At the r2SCAN + SOC level, Mn₂Co₂NiPtAl₂ [P4̄m2, no. 115] shows a magnetic anisotropy energy density of -0.50 MJ/m³ and a MCA energy of -0.063 meV per magnetic atom. At the r2SCAN + SOC level, CoNi₇Cu₄ [P3̄m1, no. 164] shows a magnetic anisotropy energy density of -0.24 MJ/m³ and a MCA energy of -0.028 meV per magnetic atom. At the r2SCAN + SOC level, FeNiGe [P63/mmc] shows a magnetic anisotropy energy density of 0.27 MJ/m³ and a MCA energy of 0.060 meV per magnetic atom. According to r2SCAN + SOC, ZrV₄Ru₅ [P4/mmm, no. 123] has a magnetic anisotropy energy density of 0.044 MJ/m³ and a MCA energy of 0.019 meV per magnetic atom.